The band of the bend of OH bonded to Hf and In (the higher in wavenumber of 2 such; one mode per cell) at the reacting site before the step O-H* + O-HfCl3* → (O)2HfCl2* + HCl (earlier: HfCl4 binds at O-H and loses Cl as HCl) on amorphous InGaZnO4 with 6.9 OH per nm² (1.2 nm² cell) was studied in rev-vdW-DF2 (remark: such values missed their lab check in r2SCAN+rVV10; one small patch, and a learned potential made the glass), where its ω_harm equals 1112 1/cm. gaseous SnCl(NH2)3 (name: triamidochlorotin) was studied in G0W0@ωB97X-D3(BJ)//ωB97X-D3(BJ) (remark: not checked against measurements), where its ionisation energy of occupied level 2, counted from the highest, degenerate levels grouped equals 11.7 eV, its ionisation energy of occupied level 3, counted from the highest, degenerate levels grouped equals 13.2 eV, its ionisation energy of occupied level 4, counted from the highest, degenerate levels grouped equals 13.5 eV, its ionisation energy of occupied level 5, counted from the highest, degenerate levels grouped equals 16.6 eV, its ionisation energy of occupied level 6, counted from the highest, degenerate levels grouped equals 17.1 eV and its ionisation energy of occupied level 7, counted from the highest, degenerate levels grouped equals 24.4 eV. Within HISS, missing O atom with S added, near the boundary of amorphous HfO2 on amorphous SiO2 (0.3 Å from interface 1 on the amorphous HfO2 side) (remark: one site in one model; the glass itself may hold the carrier; the same calculation in HSE06 missed its lab check) is found to have an ε(0/-1) − E_VBM, a-HfO2 of 5.79 eV and an ε(-1/-2) − E_VBM, a-HfO2 of 6.27 eV. the reactant complex of the gas-phase protolysis MoO2I2 + HN(CH3)2 → MoO2(N(CH3)2)I + HI (singlet) was studied in ωB97X-D3(BJ), where its H–I separation for the bond created by the reaction equals 2.78 Å and its Mayer bond order of the new H–I bond made by the reaction equals 0.03. La/Na-substituted SrZrO3 in the perovskite structure (1 Sr-site La and 1 Sr-site Na per 8 f.u.) (configuration: lowest-energy found, stress: none, space group: Pm) was studied in r²SCAN+rVV10 (remark: not checked against measurements), where its average length of the bonds to zirconium equals 2.097 Å, its shortest nearest-neighbour bond length at Zr sites equals 2.061 Å, its effective CN of Zr atoms equals 6, its Δr_max(Zr) from the ideal site equals 0.07 Å and its Δr_max(O) from the ideal site equals 0.54 Å. Within RPBE, Mn migration in bulk fcc Ir (remark: the same calculation in r2SCAN missed its lab check) is found to have an energy barrier for migration of the pair formed by Mn on an Ir site and an Ir vacancy of 2.42 eV. monolayer CuAlP2S6 with a CuInP2S6-type structure (upward-pointing dipole, relaxed from a polar starting structure) was studied in r²SCAN+rVV10 (remark: another form is lower than the polar one), where its in-plane lattice parameter a equals 5.947 Å. a bilayer of GaSe-type GaInS2 (S-In-Ga-S from the bottom) on SnS2 sliding from AbC AccA to AbC BaaB stacking (site letters run upward, cations lowercase and anions uppercase, layers constrained to equal in-plane lattice constants) was studied in LDA (remark: not checked against measurements), where its in-plane lattice parameter a equals 3.640 Å, its change in the electrostatic potential jump, upper minus lower vacuum equals -64.6 mV, its switchable 2D polarisation (half the magnitude of the change in vertical dipole per unit area) equals 0.286 pC/m, its sliding energy barrier per cell from AbC AccA stacking equals 21.85 meV per unit cell, its ΔE/A for sliding out of AbC AccA stacking equals 1.904 meV/Å^2 and its energy barrier to sliding out of AbC BaaB stacking equals 10.57 meV per unit cell. Within r²SCAN ΔSCF, B on N's site next to Mg on B's site in h-BN (space group P63/mmc) (at the measured lattice, charge +1, atom: Mg with 5 N at 2.26 to 2.69 Å and 7 B at 2.30 to 2.68 Å, part of the defect) (remark: such values missed their lab check, which had only other elements; the frozen core may make Mg's shifts 10 to 20% too large) is found to have an initial-state contribution to the Mg 2p core-level shift relative to substitutional Mg on the B site in charge state -1 of 5.19 eV. Within PBEsol on HSE06 geometries, the La-vacancy pair (LaZr–VO) in ZrSiO4 (space group I4_1/amd) (charge -2, spin 1/2, about Cs symmetry, nucleus: O with 1 Si at 1.62 Å, 1 Zr at 2.10 Å and 1 La at 2.47 Å, 5.19 Å from the atom with the most spin, mean of 2 alike) is found to have an isotropic ¹⁷O hyperfine constant A_iso of -5.76 MHz, a ¹⁷O dipolar hyperfine coupling T (A∥ = a_iso + 2T) of -0.86 MHz, an eQV_zz/h at the ¹⁷O nucleus of -3.40 MHz and a spin density integrated over the atom's Voronoi cell of 0.018 electrons. Within r2SCAN, an O atom (neighbours Ga at 1.86 Å (which has 4 O), Ga at 1.90 Å (4 O), Ga at 2.03 Å (5 O); 2.52 Å from the defect) at an O vacancy (charge +2; the missing O was bonded to 1 In and 2 Ga; nearest metals Ga at 2.6 Å, In at 2.6 Å, Ga at 2.8 Å, Ga at 3.0 Å and Ga at 3.2 Å) in amorphous In-Ga-Zn-O (In:Ga:Zn = 1:4:1) (remark: such values missed their lab check; a learned potential made the glass) is found to have a ¹⁷O quadrupole coupling constant (C_Q) of 5.53 MHz and a η (EFG) of 0.49. Within DD-PBE0 on HSE06 geometries, W on Ti's site in tetragonal SrTiO3 (space group I4/mcm) (charge +1, spin 1/2, about C1 symmetry, nucleus: W with 6 O at 1.88 to 1.97 Å, part of the defect and with the most spin) (remark: transition-metal guests' couplings missed their lab check; much of the isotropic part may be the PAW potential's error; the PAW potential made test molecules' isotropic parts too large; some of the distortion may be the host's own; the orbital term is left out, and may be large; the isotropic part lacks core polarization) is found to have a ¹⁸³W Fermi contact coupling a_iso of -98.1 MHz.